Calculated properties

r2SCAN-D4//ωB97X-D3(BJ) run on the gas-phase ion-pair formation e⁻ + SnH(vinyl) → Sn(vinyl)⁺ + H⁻ + e⁻ (remark: not checked against measurements) finished: thermochemical threshold energy at 0 K = 8.68 eV
rev-vdW-DF2 run on Si(nPr)(OMe)3 adsorbed on bare Co(0001), coverage 0.68 per nm², intact finished: shortest bond from adsorbate O to surface Co = 2.19 Å